Task: estimate the r²SCAN result for Ce3CmO8 (No. 221) (element: O).
Answer: energy of a vacancy of O in a face 0.76 eV

Task: estimate the r²SCAN result for Zn12Y (No. 139).
Answer: shear modulus 61 GPa and Young's modulus 150 GPa